Simulation summary

Q: What does scalar-relativistic PBE0 give for an isolated pair of neutral Re and Os atoms (lowest electronic state found, relative to the separate atoms) (remark: not checked against measurements; lacks spin-orbit coupling, which matters here)?
A: The energy relative to the separated atoms at R = 1.1 Å is 170.1 eV, the energy relative to the separated atoms at R = 1.2 Å is 101.5 eV, the energy relative to the separated atoms at R = 1.3 Å is 59.09 eV, the energy relative to the separated atoms at R = 1.4 Å is 33.11 eV, the energy relative to the separated atoms at R = 1.5 Å is 17.30 eV and the energy relative to the separated atoms at R = 1.6 Å is 7.825 eV.

Q: What does scalar-relativistic ωB97M-V give for an isolated Lu⁰–Pb⁰ atom pair (lowest state found, referenced to the free atoms) (remark: not checked against measurements; lacks spin-orbit coupling, which matters here)?
A: The energy relative to the separated atoms at R = 1.2 Å is 139.9 eV, the energy relative to the separated atoms at R = 1.3 Å is 93.36 eV, the energy relative to the separated atoms at R = 1.4 Å is 62.65 eV, the energy relative to the separated atoms at R = 1.5 Å is 42.14 eV, the energy relative to the separated atoms at R = 1.6 Å is 28.32 eV and the energy relative to the separated atoms at R = 1.8 Å is 12.53 eV.